crystal; case; method; remark; E_seg(Dy) vs. slab center, negative means segregation is favored [eV per Dy]
polar o-phase (Pca21) Hf0.5Zr0.5O2 (100) film with 6 layers of metal ions and vacuum on both sides; polar axis c, Hf and Zr in alternating planes, 1×2 cell, bare, doped with 2 Dy for Hf and 1 O vacancy per 51 Å² cell, dopants in the second cation layer at the face with the lower vacuum level before doping; LDA on r2SCAN+rVV10 geometries; "the same calculation in r2SCAN+rVV10 missed its lab check; the doped film is only metastable; the doped film is only metastable with the dopants in the middle; includes a rearrangement of a face with the dopants in the middle"; -0.090